Computed values

orthorhombic chromium monoboride by rev-vdW-DF2 => energy of formation -0.52 eV/atom; vs experiment: formation enthalpy -75.4 kJ/mol (orthorhombic)